Simulation summary

HfZr3C4 (Pm-3m); PET-OMAD-S (machine-learned potential); shear modulus (VRH average): 143.1 GPa; E$_{Hill}$: 354.5 GPa; highest Gamma-point phonon wavenumber of the calculated cell: 545.0 cm⁻¹; enthalpy of mixing ΔH$_{mix}$ from the Fm$\bar{3}$m end members ZrC and HfC: 3.131 meV atom⁻¹; Poisson's ratio (Voigt–Reuss–Hill average): 0.238; longitudinal wave velocity of the polycrystalline aggregate: 7.113 km/s
niningerite (MgS), (001) plane strained biaxially by +2%, remaining dimensions unchanged; MS2; calculated energy gap: 3.2 eV